{"compound": "free-standing (211) slab of antipolar orthorhombic (Pbca) ZrO2 with 5 cation layers", "system": "planes indexed using lattice constants 10.1, 5.3, 5.1 Å, after adsorption of 4 H2O on each face of the 91 Å² cell", "method": "r2SCAN+rVV10", "remark": "not checked against measurements", "tensile (+) or compressive (−) surface stress along the cell's 7.32 Å axis [N/m]": 2.28, "surface stress f_⊥ (perpendicular to the 7.32 Å cell edge, positive for tension) [N/m]": 2.47, "absolute off-diagonal component of the surface stress tensor, with one axis along the 7.32 Å cell edge [N/m]": 0.28}